DFT results

formula, space group, method, remark, energy relative to the composition-weighted average of SrLa₄Mg and BaLa₄Mg in their P4/mmm forms [meV per atom]
BaSrLa₈Mg₂ intermetallic, No. 139, r²SCAN+SOC, doubtful: it includes the strain energy of another functional's geometry, 1.460